Crystal & Space group & System & Functional & Remark & Result \\
\hline
HBr + Al(OH)$_2$(SbH$_2$)(H$_2$O) reaction yielding AlBr(OH)$_2$(H$_2$O) + SbH$_3$ in water & - & undissociated molecules at 1 mol/L in pure water, no explicit solvent & LC-ωPBE-D3(BJ)/SMD//B3LYP-D4 & checked against only a few measurements & G(products) − G(reactants) at 25 °C -117.5 kJ mol⁻¹ \\
quartz (O$_2$Si) & P3$_2$21 & S substituting for O complexed with C substituting for Si (SO–CSi), charge +1, C1 symmetry & RPBE at r2SCAN's lattice & - & average C–O bond length over 3 bonds to the defect C 1.303 Å \\
amorphous Zn2SiO4 & - & reaction Si-O + HF → Si-F + H-O of one molecule with one Si-O bond, at one 1.6 Å bond picked for a low transition state, with the attacked Si bonded to 4 O, and the leaving O to 1 Si and 1 Zn at an angle of 109° to the bond & r2SCAN on r2SCAN+rVV10 geometries & not checked against measurements; a learned potential made the glass; other bonds change too; the search is unsure in glasses with a metal; the molecule is no longer intact at the start & energy of the unreacted molecule adjacent to the bond vs. the isolated molecule and guest-free glass -1.07 eV \\
β-Ga$_2$O$_3$ & C2/m & Nb substituting for Ga (NbGa), octahedral Ga site, charge +2, no free-carrier scattering, 1e20 defects/cm³ & HSE06 (partly with r2SCAN force constants) + T-matrix and Boltzmann transport & the same calculation in r2SCAN missed its lab check on dopants that give free carriers; the defect's scattering is probably a little low & average phonon-defect scattering rate at 1.5 THz due to force-constant changes only 5.4 ns⁻¹; average phonon-defect scattering rate at 2 THz due to force-constant changes only 28 ns⁻¹; average phonon-defect scattering rate at 3 THz due to force-constant changes only 140 ns⁻¹; average phonon-defect scattering rate at 4 THz due to force-constant changes only 96 ns⁻¹; average phonon-defect scattering rate at 6 THz due to force-constant changes only 77 ns⁻¹ \\
gaseous Te(NMe2)2 & - & name: bis(dimethylamido)tellurium & binary-encounter-Bethe (BEB) theory on Hartree-Fock orbitals with an ωB97M-V threshold & not checked against measurements & σ$_{ion}$ (total, electron impact, 50 eV) 19.3 Å²; σ$_{ion}$ (total, electron impact, 70 eV) 20.2 Å²; σ$_{ion}$ (total, electron impact, 100 eV) 19.5 Å²; σ$_{ion}$ (total, electron impact, 200 eV) 15.2 Å²; σ$_{ion}$ (total, electron impact, 500 eV) 8.83 Å²; σ$_{ion}$ (total, electron impact, 1000 eV) 5.32 Å² \\
amorphous indium zinc oxide with an atomic In:Zn ratio of 2:1 & - & O atom (bonded to 2 In and 2 Zn at 2.01 to 2.26 Å), defect-free, quenched sample 2 & r2SCAN & such values missed their lab check; a learned potential made the glass; the sign means little, as η is near 1 & ¹⁷O quadrupole coupling C_Q (eQV_zz/h) -2.46 MHz; asymmetry parameter of the nuclear quadrupole interaction 0.92 \\
reaction Co(iPr-dad)2* → Co(iPr-dad)* + iPr-dad* on Al/Co-terminated CoAl(110) & - & iPr-dad: 1,4-diisopropyl-1,4-diazabutadiene & optB88-vdW//rev-vdW-DF2 & the same calculation in rev-vdW-DF2 missed its lab check; DFT didn't follow the whole path & forward barrier E$_a$,fwd, referenced to the adsorbed reactant 0.59 eV; apparent activation barrier, referenced to the gas-phase reactant -1.47 eV \\
amorphous Al2O3 with 7.2 OH per nm² & - & tricarbonyl(cycloheptatriene)molybdenum adsorbed on a full inhibitor layer of ethanol (bound by EtOH + OH* → C2H5O* + H2O; 5.4 per nm²), less one molecule per cell,, 1.11 nm² cell, gas at 10 Pa & transition-state theory on optB88-vdW//r2SCAN+rVV10 & not checked against measurements; one patch of a glass that a learned potential made; the slab has a lower form; with estimated vibrations & log10 θ$_{mol}$,eq (fractional, non-reactive) at 250 °C -4.3 \\
gaseous COF2⁻ & - & doublet, anion of: carbonyl fluoride & ωB97X-D3(BJ) & - & Hirshfeld charge of the carbon atom -0.05 e; Hirshfeld charge of the oxygen atom -0.45 e; q$_{Hirshfeld}$ per F atom -0.25 e; Hirshfeld ρ$_s$(C) 0.58; Hirshfeld ρ$_s$(O) 0.21; integrated spin density on each F atom (Hirshfeld partitioning) 0.10 \\
amorphous InGaZnO$_4$ generated with a cooling rate of 270 K/ps & - & Zn atom (bonded to 4 O at 1.89 to 2.09 Å), defect-free, quenched sample 3 & LAK on r2SCAN geometries & such values missed their lab check; a learned potential made the glass & C_Q (e²qQ/h) of ⁶⁷Zn 21.6 MHz \\
monoclinic HfO2 & P21/c & Mo on Hf's site, net spin 2 μB at charge -2 and 1 μB at charge -3 & HISS & one charge is never the lowest (negative U); one charge would lose its carrier to a band; such values missed their lab check & Franck-Condon photoionization energy for electron release from charge -3 1.51 eV \\
gas-phase electron-impact dissociative ionization MnO$_3$Cl + e⁻ → O⁺ + MnO$_2$Cl + 2e⁻ & - & - & r2SCAN-D4//ωB97X-D3(BJ) & not checked against measurements; the double hybrid and the other functionals disagree; a ground state's spin is unsure & 0 K thermochemical limit for the reaction 17.53 eV \\
loss of CO from Ni(CO)(PH$_3$) to give Ni(PH$_3$) in the gas phase & - & - & CCSD(T)//ωB97X-D3(BJ) & not checked against measurements; some of this molecule's thresholds have a large triples correction & bond dissociation energy at 0 K 2.25 eV \\
4H-polytype SiC(000$\bar{1}$) covered by H & - & reaction H* → H(g) (desorption of a radical) at a surface C atom, 0.98 nm² cell & r2SCAN+rVV10 & not checked against measurements & reaction energy for desorption 4.40 eV \\
solid Mo(C12H21N2)2(NtBu)O (C12H21N2 has SMILES Cc1c(C(C)(C)C)n[n-]c1C(C)(C)C) & - & molecular crystal, space group P-1, 4 formula units per primitive cell & r2SCAN+rVV10//rev-vdW-DF2 & the same calculation in rev-vdW-DF2 missed its lab check on differences between like compounds & sublimation energy at 0 K without ZPE 170.8 kJ mol⁻¹; estimated sublimation enthalpy ΔH$_{sub}$ at 298 K (static ΔE$_{sub}$ − 2RT) 165.9 kJ mol⁻¹ \\
gas-phase reaction ZrCl3(NHtBu) → ZrCl3(NH2) + Me2C=CH2 & - & - & transition-state theory on ωB97M-V//PBE0-D3(BJ) & not checked against measurements & base-10 logarithm of the high-pressure limiting rate constant (in s⁻¹) at 200 °C -14.3; base-10 logarithm of the high-pressure limiting rate constant (in s⁻¹) at 300 °C -9.2; base-10 logarithm of the high-pressure limiting rate constant (in s⁻¹) at 400 °C -5.7 \\
gaseous SO2Br⁻ & - & singlet, anion of: bromodioxosulfur & ωB97X-D3(BJ) & - & mode 1 harmonic frequency (6 modes sorted low to high) 131 cm-1; mode 2 harmonic frequency (6 modes sorted low to high) 175 cm-1; mode 3 harmonic frequency (6 modes sorted low to high) 342 cm-1; mode 4 harmonic frequency (6 modes sorted low to high) 545 cm-1; mode 5 harmonic frequency (6 modes sorted low to high) 1175 cm-1; mode 6 harmonic frequency (6 modes sorted low to high) 1328 cm-1 \\
In$_2$LiRu & Fm$\bar{3}$m & r2SCAN structure & LAK & - & ρλ at constant λ 9.89 ×10⁻¹⁶ Ω m² \\
zinc blende AsIn & - & Al substituting for In (AlIn), neutral, 1e20 defects/cm³ & PBEsol (partly with r2SCAN force constants) + T-matrix and Boltzmann transport & the same calculation in r2SCAN missed its lab check; the host's gap nearly or wholly closes in this functional & k$_L$ (T = 300 K, boundary scattering length 20 nm) 2.77 W m-1 K-1; k$_L$ (T = 300 K, boundary scattering length 100 nm) 5.60 W m-1 K-1; k$_L$ (T = 300 K, boundary scattering length 1000 nm) 10.7 W m-1 K-1 \\
O + Nb system (two neutral atoms in free space) & - & lowest electronic state found, head-on collision, by centre-of-mass energy & scalar-relativistic r2SCAN & not checked against measurements & apsis of the collision at 1 eV 1.271 Å; apsis of the collision at 3 eV 1.239 Å; apsis of the collision at 10 eV 1.156 Å; apsis of the collision at 30 eV 1.020 Å; apsis of the collision at 100 eV 0.829 Å; apsis of the collision at 300 eV 0.644 Å \\
Al substituting for Ru at the coincidence interface of RuAl(110) with Si-terminated 3C-SiC(111) & - & one antisite atom per 1.64 nm², matched at 13:20 surface cells, rotated by 16.1°, SiC strained by 0.8% and -1.3% & r2SCAN & not checked against measurements; an idealized interface, with no sites tried inside the SiC; the host has moments that may be an artifact & antisite free-surface segregation energy, RuAl fracture surface vs bulk RuAl substitutional site (negative if favourable) -1.12 eV \\
amorphous In-Ga-Zn oxide (In:Ga:Zn = 2:1:2) & - & Zn atom (neighbours O at 1.95, 1.98, 2.04 and 2.09 Å; nearest metal Zn at 2.92 Å; 3.44 Å from the defect) at an O vacancy holding one H (charge 0; as H on metal; the missing O was bonded to 1 In, 1 Ga and 1 Zn; nearest metals Ga at 1.8 Å, Zn at 1.9 Å, In at 2.7 Å, Zn at 3.0 Å and Zn at 3.3 Å) & HSE06 on r2SCAN geometries & not checked against measurements; a learned potential made the glass; it may ionize in a larger cell; the isotropic part lacks core polarization; this form is never the stable one in HSE06 & A$_{iso}$(⁶⁷Zn) 24.8 MHz; ⁶⁷Zn hyperfine principal value (smallest in magnitude) 23.4 MHz; ⁶⁷Zn HFC tensor principal value of intermediate magnitude 24.1 MHz; principal ⁶⁷Zn HFCC (largest in magnitude) 26.9 MHz \\
amorphous phase of In-Ga-Zn-O with 2:1:1 cation stoichiometry & - & O atom (bonded to 2 In and 1 Ga; 2.95 Å from the defect) at an O vacancy (charge 0; the missing O was bonded to 2 Ga and 1 Zn; nearest metals Ga at 1.4 Å, Ga at 1.5 Å, Zn at 2.1 Å, Ga at 2.8 Å and Ga at 3.7 Å) & r2SCAN & such values missed their lab check; a learned potential made the glass & ¹⁷O quadrupole coupling C_Q (eQV_zz/h) 4.92 MHz; asymmetry parameter of the nuclear quadrupole interaction 0.09 \\
the gas-phase dissociative ionization e⁻ + SnOCl → SnCl + O⁺ + 2 e⁻ & - & - & ωB97M-V//ωB97X-D3(BJ) & not checked against measurements & 0 K thermochemical limit for the reaction 17.16 eV \\
perovskite BaTiO$_3$:Zr (4 Zr_Ti per 8 f.u.) & - & one quasi-random cell, stress-free, space group Cc, pseudocubic axes a ≤ b ≤ c & PBEsol & not checked against measurements & cell parameter a 4.090 Å; unit cell parameter b 4.095 Å; unit-cell edge length c 4.095 Å; V/f.u. 68.57 Å³; mean angle subtended at a shared anion by adjacent octahedral cations 174.9 °; maximum absolute deviation of the lattice angles α, β, γ from 90° 0.1 ° \\
(0001)-oriented wurtzite-type GaN between N-terminated WN(0001) electrodes at zero bias & - & 8 cation planes thick, NiAs-type WN strained to fit the film, abrupt single-domain model & r2SCAN+rVV10 & not checked against measurements & avg. out-of-plane polar cation–anion offset (bulk) 0.64 Å \\
InMe3 adsorbed on Mo(110), with half a layer of O in threefold hollows (2×1) & - & coverage 0.89 per nm², intact & r2SCAN+rVV10 & at best metastable, as a reacted form is lower in r2SCAN+rVV10 & d$_{min}$(In_ads-O_surf) 2.40 Å; largest Δd(In-C) on adsorption 0.051 Å; largest Δd(C-H) on adsorption 0.024 Å \\
polar o-ZrO$_2$ with 3.12% of the cations replaced by Ca and 1.56% of the O sites left vacant as compensation & - & (111) film at -2% biaxial strain, one quasi-random Zr31CaO63 cell & r2SCAN+rVV10 & not checked against measurements & unit-cell parameter a 5.228 Å; b-axis lattice parameter 5.033 Å; cell parameter c 5.072 Å \\
BaTiO3 & P4mm & tetragonal perovskite structure, in tension along [100], other stresses relaxed & r2SCAN & in r2SCAN the structure is unstable, or nearly so, even before it's strained & elastic strain energy per atom under a tensile strain of 15% 136.3 meV per atom; elastic strain energy per atom under a tensile strain of 17.5% 173.6 meV per atom; elastic strain energy per atom under a tensile strain of 20% 212.2 meV per atom; elastic strain energy per atom under a tensile strain of 22.5% 251.6 meV per atom; elastic strain energy per atom under a tensile strain of 25% 291.3 meV per atom; elastic strain energy per atom under a tensile strain of 27.5% 330.8 meV per atom \\
the aqueous cleavage of the Si-O bond of Si(OH)F2-OSiH3 (a cluster model of SiO2) by HF2⁻ & - & 2 further explicit waters, etchant at 1 mol/L, associative path & ωB97M-V/C-PCM//B3LYP-D4 & this method missed its lab check & ΔG$_{RC}$ relative to isolated reactants (T = 25 °C) 14.2 kJ mol⁻¹; first transition-state free energy referenced to the reactants at infinite separation (silicon–fluorine bond formation, 25 °C) 16.3 kJ mol⁻¹; free-energy difference at 25 °C (first intermediate, an adduct, minus separated reactants) -7.7 kJ mol⁻¹; TS2 free energy at 25 °C referenced to infinitely separated reactants (Si-F bond forming, 3 H transfers) 31.5 kJ mol⁻¹; free energy of intermediate 2 (an adduct) with respect to the isolated reactants at 25 °C -23.9 kJ mol⁻¹; Gibbs free energy change at 25 °C from the separated reactants to the third transition state (3 H transfers) 19.9 kJ mol⁻¹ \\
single N-for-O substitution in an amorphous oxide with cation composition In:Ga:Zn = 1:2:1 & - & at an O site originally bonded to Ga at 1.84 Å, Ga at 1.87 Å, Zn at 2.33 Å, Fermi level at the conduction band minimum, against ½N2 and ½O2 & r2SCAN & a learned potential made the glass; not checked against measurements, and a related check on crystals missed; one site in one model & energy of formation for charge state +1 5.44 eV; energy of formation for charge state -1 3.96 eV \\
Ge(111), with one H on each top Ge atom & - & etch step (*Ge)3GeH + HF(g) → (*Ge)2GeHF + *GeH (HF breaking the Ge-Ge back bond), 1.25 nm² cell & HSE06-D3(BJ)//r2SCAN+rVV10 & r2SCAN+rVV10 missed its lab check on barriers & intrinsic activation barrier (referenced to the adsorbed reactants) 2.12 eV; energy of the transition state with respect to the infinitely separated reactants 1.97 eV; back-reaction barrier 1.22 eV \\